| Compound | Symmetry | Case | Theory | Result |
|---|---|---|---|---|
| Rh2HgZnIn4 | P42/m | - | HSE | ΔH_f -0.5 eV per atom |
| Mg2GeS3 | P21/m | - | HSE06+D3 | theoretical E_g (direct) 0.77 eV; mass per unit volume 3.44 g/cm³; E_compound − E_competing phases 68 meV per atom |
| Dy3ZrNi4B16 | I-4m2 | - | r²SCAN | ΔH_f -0.6 eV per atom |
| Ti6NbCN6 | R3m | - | r²SCAN | ΔH_f -1.7 eV per atom |
| tetragonal pentatungsten trisilicide | - | - | r²SCAN | average volume per atom 14 Å³ per atom |
| PbBi3 | Im-3m | - | r²SCAN+rVV10, from the Fermi surface | mean plasma energy ħω_p 7.83 eV |
| BiSiSe3 | R-3 | - | r²SCAN+rVV10 | ΔH_f -0.5 eV per atom |
| Rh4Pd4Ge | I4/mmm | - | r²SCAN, intrinsic part, bands filled at 300 K | spin Hall conductivity σ_SH from the r2SCAN meta-GGA 1279 ħ/e S/cm; unconventional spin Hall conductivity (r²SCAN, spin polarisation along the spin flow) 311 ħ/e S/cm |
| Sr5CaAs4 | Fdd2 | temperature: 300 | Boltzmann equation in PET-MAD, on a structure that the potential relaxed and DFT didn't | coherence (tunnelling) conductivity normalised to total κ_L at 300 K (BTE, MLIP force constants) 32.63 %; 4ph share of the total scattering rate of heat-carrying phonons at 300 K (phonon BTE with an ML potential) 6.2 %; phonon mean-free-path at a normalised accumulated thermal conductivity of 0.5 at 300 K (Peierls–Boltzmann equation, ML interatomic potential) 22.7 nm; a-axis lattice thermal conductivity at 300 K (BTE, machine-learned potential) 1.02 W m⁻¹ K⁻¹; κ_lat along the b axis at 300 K from the phonon Boltzmann equation with a machine-learned potential 0.98 W m⁻¹ K⁻¹; c-axis κ_lat at 300 K from Boltzmann transport with a machine-learned force field 0.85 W m⁻¹ K⁻¹ |
| CdSc2O4 | Pnma | - | r²SCAN | ΔH_f -3.1 eV per atom |
| Ba2HfTe2Se2(111) | Pbam | - | r²SCAN+rVV10 | surface formation energy 0.6 J/m^2 |
| K6MgCl8 | I4/mmm | - | r²SCAN | mass per unit volume 1.98 g/cm³; E_compound − E_competing phases 32 meV per atom; atomisation energy per atom 3.34 eV per atom |